{"formula": "Cu in place of one Co atom 3.0 Å below the Co/Si-terminated CoSi(100) surface", "xc": "RPBE on rescaled rev-vdW-DF2 geometries", "remark": "the same calculation in rev-vdW-DF2 missed its lab check on pure metals; the clean slab may be magnetic", "Cu-on-Co substitutional formation energy E_form with chemical potentials from the elemental solids (Co ferromagnetic) [eV]": 1.09}
{"formula": "stepped Mo(321) with one top-plane Mo atom replaced by Ta", "xc": "RPBE on rescaled rev-vdW-DF2 geometries", "remark": "the same calculation in rev-vdW-DF2 missed its lab check on pure metals", "substitution energy of Ta for Mo relative to bulk Ta and bulk Mo [eV]": -0.26, "energy change on moving the impurity to this site from an equivalent site 4.0 Å below the surface [eV]": 0.23}